According to r2SCAN, Hf3ZrO8 [P2/m] (remark: doubtful) has a conduction-band effective mass of 0.97 mₑ.
At the r2SCAN level, tetragonal Fr2AsOF5 [I4mm] shows a conduction-band effective mass of 0.66 mₑ.